- Ru2RhPt (Pmm2), Au substituting for Ru (next to 2 Pt, 4 Rh and 6 Ru), 12.5% Au: DFT (PBE) density of states within about 0.4 eV of the Fermi energy 1.258 states/eV per atom
- intermetallic ScCoSn (Fmmm, No. 69), Ni substituting for Co, 25% Ni doping: DFT (PBE) density of states within about 0.4 eV of the Fermi energy 0.958 states/eV per atom, spin polarization near EF 9.86 %, total spin magnetic moment of the cell 0.760 Bohr magnetons, maximum local spin moment 0.131 Bohr magnetons
- bct In: PW91 density of states within about 0.4 eV of the Fermi energy 0.465 states/eV per atom
- BiSb3Te6 (Cm, No. 8), neutral Sb self-interstitial, 30-atom supercell: DFT-LDA density of states within about 0.4 eV of the Fermi energy 0.269 states/eV per atom